Calculations on Ba2MgCu (R3m) with MACE-MPA-0 (machine-learned potential) yield a bulk modulus B of 10 GPa.

Calculations on cotunnite (PbCl2) (Pnma) with PET-OMAD-S (machine-learned potential) (remark: without LO-TO splitting) yield a highest Γ-point phonon frequency of 215 cm⁻¹.

Calculations on ordered Mg₀.₅Zn₀.₅SnSe₂ (P4̄2m) with HSE yield an electron effective mass m* of 0.29 m0.

With r²SCAN, we obtain for ordered Sr₀.₅Ca₁.₅PbSnO₆ (P1) a V/N of 13.3 A^3/atom.